Simulation summary

N1 V1 (space group P-6m2, #187), Ru_{V} defect, rich limits from the elemental reference phases or the onset of spontaneous vacancy formation, neglecting secondary compound phases by RPBE on r2SCAN geometries (remark: not checked against measurements) -> solution energy (V-rich, Ru from bulk Ru) 3.39 eV, solution energy (N-rich, Ru from bulk Ru) 1.44 eV
organosilicate glass (SiCOH) with CH2 as a quarter of its bridges (modelled as Si32C16O48H32), one NH3 molecule, at one cell's lowest site, centred 2.53 Å from the nearest atom of the undisturbed glass, closest contact H to O 2.44 Å, at rest by r2SCAN+rVV10 (remark: the glass is a bond-switching model) -> Bader charge of the molecule 0.01 e, longest bond length in the molecule 1.020 Å, largest displacement of an atom of the glass 0.07 Å, strain energy of the glass 0.01 eV
bare W(110) substrate, ordered monolayer of the sulfonic acid C6H6O3S (R-SO3H → RSO3* + ½ H2, R = phenyl), Γ = 3.54 molecules nm⁻², 1/cell by rev-vdW-DF2 (remark: this kind of calculation missed its lab check) -> monolayer thickness (from the uncoated surface's top atom to the molecules', not counting H) 7.2 Å
2×1-reconstructed (100) face of silicon with one hydrogen atom chemisorbed on every dimer atom, band of the twist of CH2 bonded to two C (one mode per cell) at the reacting site after the step Si-H* + Si(nPr)(OMe)3 → Si-Si(nPr)(OMe)2* + MeOH, 1.2 nm² per periodic cell by r2SCAN+rVV10 (remark: the product may have lower forms) -> share of the named motion in the band 70 %
an S vacancy near the interface of amorphous HfO2 on monolayer WS2, 1.5 Å into the monolayer WS2 from interface 1, total charge +1, reaction: H in the S vacancy → the vacancy + H on a nearby anion by HISS (remark: one path at one site in one model; not checked against measurements) -> forward barrier 1.79 eV, reverse barrier 3.18 eV, reaction energy (final less initial state) -1.39 eV
alpha-cristobalite SiO2 (101) surface carrying 4.9 × 10¹⁴ single silanols/cm², band of the Si-O stretch of O bonded to two Si (mixed with the O-Si stretch of SiH3 bonded to O; one mode per cell) at the reacting site after the step O-H* + SiH3(NiPr2) → O-SiH3* + HNiPr2, 1.6 nm² per periodic cell by rev-vdW-DF2 (remark: such values missed their lab check in r2SCAN+rVV10; the product may have lower forms) -> harmonic wavenumber 1087 cm-1
the gas-phase reaction HfCl3(OH) → HfCl3 + OH by a collision-limit estimate on CCSD(T)//PBE0-D3(BJ) (remark: not checked against measurements) -> log10 of an upper bound on the high-pressure rate constant in s⁻¹ (200 °C) -44.6, log10 of an upper bound on the high-pressure rate constant in s⁻¹ (300 °C) -33.9, log10 of an upper bound on the high-pressure rate constant in s⁻¹ (400 °C) -26.4
a-InGaZnO4 model prepared by cooling at 270 K/ps, Ga atom (neighbours O at 1.85, 1.86, 1.86 and 1.89 Å; nearest metal In at 2.98 Å; 3.29 Å from the defect) at an O vacancy (charge +2; the missing O was bonded to 3 In and 1 Zn; nearest metals In at 1.8 Å, Zn at 2.2 Å, In at 2.4 Å, In at 2.6 Å and Zn at 3.3 Å) by HSE06 ΔSCF on r2SCAN geometries (remark: not checked against measurements; a learned potential made the glass; includes a lasting rearrangement of the glass; without the cell's charged background, about 0.2 eV higher per unit of positive charge) -> core-level Ga 2p binding-energy shift (relative to its element's mean in the defect-free film) 0.54 eV